When the (11-20) BiCu surface (P6_3/mmc) (8.8 Å thin film) is calculated with DFT (PBE), the density of states within about 0.2 eV of the Fermi energy is 0.334 states/eV per atom.
When a (110)-oriented slab of ZrS (approx. thickness 8 Å, Te instead of the outermost S) is calculated with DFT (PBE), the density of states within about 0.2 eV of the Fermi energy is 0.843 states/eV per atom.
We ran r2SCAN+rVV10 on a sheet of WTe2 (Pmn21) (1 layer) (remark: doubtful: the average over energy may be far from the value at the Fermi level itself, and can even change the other way) and found that its density of states within about 0.2 eV of the Fermi energy is 0.148 states/eV per atom.
We ran DFT (PBEsol) on the (010) TiTaAl4 surface (Amm2) (3.9 Å thin film) and found that its density of states within about 0.2 eV of the Fermi energy is 0.712 states/eV per atom.
We ran DFT (PBEsol) on a (111) film of NiSi2 (about 9 Å thick, with V for the outermost Si) and found that its density of states within about 0.2 eV of the Fermi energy is 0.734 states/eV per atom, its spin polarization around the Fermi energy is 71.85 % and its maximum local spin moment is 1.070 Bohr magnetons.
When Sc2ZnPb (P4/mmm) is calculated with DFT-LDA, the density of states within about 0.2 eV of the Fermi energy is 0.646 states/eV per atom and the average band velocity magnitude at E_F is 3.112 10⁵ m/s.
When a (001) film of WMo2Si6 (about 10 Å thick ({100} on the underlying tetragonal axes), with Nb for the outermost Mo) is calculated with DFT (PBE), the density of states within about 0.2 eV of the Fermi energy is 0.447 states/eV per atom.
We ran DFT (PBEsol) on the (0001) Pb3Sn surface (P6_3/mmc) (14.1 Å thin film) and found that its density of states within about 0.2 eV of the Fermi energy is 0.727 states/eV per atom.
When a (001)-oriented slab of In (approx. thickness 9 Å, Ga instead of the outermost In) is calculated with DFT (PBEsol) (remark: doubtful), the density of states within about 0.2 eV of the Fermi energy is 0.387 states/eV per atom.
We ran DFT-LDA on a (11-20)-oriented slab of CoNiGeSi3 (approx. thickness 8 Å, Pt instead of the outermost Co) and found that its density of states within about 0.2 eV of the Fermi energy is 0.206 states/eV per atom.
When the (10-11) Ti3O2 surface (R-3c) (8.4 Å thin film) is calculated with DFT (PBE), the density of states within about 0.2 eV of the Fermi energy is 0.632 states/eV per atom.
When the (10-10) HfWN2 surface (P-3m1) (10.1 Å thin film) is calculated with DFT (PBE), the density of states within about 0.2 eV of the Fermi energy is 0.332 states/eV per atom.